First-principles data

| crystal | symmetry | functional | largest local spin moment inside an integration sphere [μ_B] |
|---|---|---|---|
| Sn4Pd3MnSr2 | P-4m2 | r²SCAN | 4.01 |
| Ti2Mn2LaSr3O12 | R-3m | r²SCAN+U | 2.96 |
| VCaSb2O8 | Cmmm | r²SCAN+U | 0.81 |
| CoMnMg | P4mm | r²SCAN | 3.49 |